Bi₂CoLa₄ (No. 139) was studied in r2SCAN+rVV10, where its average volume per atom equals 31.7 A^3/atom.
Within r2SCAN, SrB₂S₄ (No. 66) is found to have an incompressibility of 48 GPa.
InPd₅Sc₃ (No. 193) was studied in r2SCAN, where its ε′(633 nm) equals -2.7 and its optical dielectric constant (imaginary part, 633 nm) equals 13.
UAg₂CaS₄ (No. 8) was studied in r2SCAN, where its net magnetization equals 0.25 μB/atom.
Within r2SCAN, Sc₅CO₅ (No. 12) (remark: metallic, and in good metals electrons carry most of the heat) is found to have an electronic thermal conductivity from the Wiedemann–Franz law at 300 K of 30 W m⁻¹ K⁻¹, a ratio of bulk modulus to shear modulus of 1.46, a longitudinal acoustic velocity of 9.02 km s⁻¹, a transverse acoustic velocity of 5.39 km s⁻¹, an average speed of sound of 5.97 km s⁻¹, a Debye temperature of 777 K and a minimum phonon thermal conductivity of 2.1 W m⁻¹ K⁻¹.
Rb3Pb2Br2Cl5 (I4/mmm) was studied in r2SCAN+rVV10, where its DOS effective mass md* of the conduction band equals 0.97 mₑ, its effective DOS Nc (T = 300 K) equals 2.4e+19 per cm³, its energy distance from the lowest conduction band to the next equals 0.00 eV, its hole effective mass mp* equals 0.40 mₑ, its mh* (DOS) equals 0.85 mₑ and its hole effective density of states (Nv) at 300 K equals 2e+19 per cm³.
LiC₅H₃O₂N₄·2H₂O (No. 1) was studied in r2SCAN+rVV10, where its principal component of the electric field gradient at the lithium site equals 0.101 ×10²¹ V/m², its EFG asymmetry parameter η at the Li site equals 0.40, its Li NQCC (absolute value) equals 0.098 MHz and its max. NQR freq. (Li) equals 0.050 MHz.
Within r2SCAN+rVV10, C₁₆H₁₅ClN₂OS (No. 2) is found to have an average QTAIM atomic volume of C of 10.0 Å³, an average QTAIM atomic volume of H of 6.3 Å³, an average QTAIM atomic volume of O of 18.3 Å³, an average QTAIM atomic volume of N of 13.5 Å³, an average QTAIM atomic volume of S of 29.2 Å³ and an average QTAIM atomic volume of Cl of 30.1 Å³.
Within r2SCAN, Y₃K₉Si₁₂O₃₂F₂ (No. 2) is found to have a principal component of the electric field gradient at the fluorine site of 0.57 ×10²¹ V/m² and an EFG asymmetry parameter η at the F site of 0.84.
Al₉Ir₃La₂ (No. 15) was studied in r2SCAN, where its DOS at EF with SOC equals 0.35 per eV per atom and its spin-orbit-corrected cohesive energy E_coh equals 5.11 eV per atom.
Zr₂HfMg₂ (No. 139) was studied in r2SCAN, where its incompressibility equals 68 GPa.
NbFeBa₄O₈ (No. 14) was studied in HSE06, where its calculated smallest direct band-gap energy Eg,dir equals 4.12 eV.